First-principles data

Compound & Symmetry & Theory & Remark & ΔEf [eV atom⁻¹] \\
\hline
SnHfO4 & Cmmm & MACE-MPA-0 (machine-learned potential) & - & -2.75 \\
Ba5V4AgO15 & R-3m & PBE+U & - & -2.69 \\
In2B4N3P3 & Amm2 & PET-OMAD-S+D3(BJ) (machine-learned potential) & - & 0.13 \\
MnCoS & F-43m & GGA-PBEsol & doubtful & -0.11 \\
ScHfFe4 & F-43m & GGA-PBEsol & - & -0.34 \\
VCoSi & P-62m & GGA-PBEsol & - & -0.60 \\
LaAlSi & I41md & GGA-PBEsol & doubtful: it includes the strain energy of another functional's geometry & -0.70 \\
Ge2BiScS5 & P3m1 & rev-vdW-DF2 & - & -0.83 \\